DFT results

- PbNa2Br4 [C2/m]: vdW-DF3-opt2 (remark: doubtful: it includes the strain energy of another functional's geometry) ΔEf -1.46 eV atom⁻¹
- MnCo4Ni4 [I4/mmm]: WC (remark: doubtful: it includes the strain energy of another functional's geometry) ΔEf 0.01 eV atom⁻¹
- Bi2SnHf6 [P-62c]: GGA-PBEsol ΔEf -0.17 eV atom⁻¹
- Al3Y2 [Cmcm]: PET-OMat-S (machine-learned potential) ΔEf -0.47 eV atom⁻¹